* atomic H adsorbed on the Al-terminated (110) surface of D0₂₃ ZrAl₃, 1.47 nm² cell: RPBE//rev-vdW-DF2 (remark: not checked against measurements) integral formation energy per adsorbate at 0.7 nm⁻², referred to gaseous H₂ -0.18 eV, integral formation energy per adsorbate at 4.1 nm⁻², referred to gaseous H₂ -0.14 eV, integral formation energy per adsorbate at 6.1 nm⁻², referred to gaseous H₂ -0.12 eV, integral formation energy per adsorbate at 8.2 nm⁻², referred to gaseous H₂ -0.09 eV, integral formation energy per adsorbate at 12.2 nm⁻², referred to gaseous H₂ 0.00 eV, integral formation energy per adsorbate at 20.4 nm⁻², referred to gaseous H₂ 0.06 eV